| crystal | symmetry | method | bandgap calculated with spin–orbit coupling (SOC) [eV] | observed |
|---|---|---|---|---|
| Rb4MgPu3O12 | Im-3m, #229 | r²SCAN | 0.10 | - |
| ScHf2Pd9 | P4/mmm, #123 | r²SCAN | 0.00 | - |
| SrPt2Ga2 | I4/mmm | r²SCAN | 0.00 | - |
| PdTeI | P42/mmc, #131 | r2SCAN+rVV10 | 0.00 | - |
| Y3IrI3 | P21/m, #11 | HSE06 | 0.00 | - |
| Ba2InSnTe5 | Cmc21 | HSE06 | 0.00 | - |
| NaBa3Os2O9 | P63/mmc | r²SCAN | 0.00 | - |
| Sr2Au6Al | Fm-3m, #225 | r²SCAN | 0.00 | - |
| Heusler Co2ZrSn | Fm-3m, #225 | r²SCAN | 0.00 | - |
| HgIn2ThBr6 | P1, #1 | r2SCAN+rVV10 | 0.00 | - |
| Ba6Au5P | Immm, #71 | r²SCAN | 0.00 | - |
| Pd4InBi | C2/m, #12 | HSE06 | 0.00 | - |
| AuSbTe | P3m1 | r2SCAN+rVV10 | 0.00 | - |
| Y3BiS2 | P-3m1, #164 | HSE06 | 0.00 | - |
| CoIrBi6 | C2/m, #12 | r2SCAN+rVV10 | 0.00 | - |
| BaAu11Sn | C2/m, #12 | r²SCAN | 0.00 | - |
| Sr12RhAu6 | R-3, #148 | r²SCAN | 0.00 | - |
| Ir2ZnSi | Cmcm, #63 | r²SCAN | 0.00 | - |
| VIrPd2 | Ama2, #40 | r²SCAN | 0.00 | - |
| TlRhIO6 | P312, #149 | r²SCAN | 0.00 | - |
| GdRhPt | Imma, #74 | r²SCAN | 0.00 | - |
| Cr6US8 | R-3 | r²SCAN | 0.00 | - |
| Zr4PtCu | P4/mmm | r²SCAN | 0.00 | - |
| WCo2Ru | P4/mmm, #123 | r²SCAN | 0.00 | - |
| CaLa4Te5 | I4/mmm, #139 | r2SCAN+rVV10 | 0.00 | - |
| NiPt | C2/m, #12 | r²SCAN | 0.00 | Pt0.5Ni0.5 (alloy, disordered fcc, Fm-3m): band gap 0 eV (a metal, no gap) |
| HfTi3CN3 | Pm-3m, #221 | r²SCAN | 0.00 | - |
| BaNiIrAs2 | I-4m2 | r²SCAN | 0.00 | - |
| Ba2PdSbO6 | Fm-3m, #225 | r²SCAN | 0.00 | - |
| IrPdB | P21/m | r²SCAN | 0.00 | - |
| Nb6SnSb | Amm2, #38 | r²SCAN | 0.00 | - |
| LaY5Au4 | P4/mmm, #123 | r²SCAN | 0.00 | - |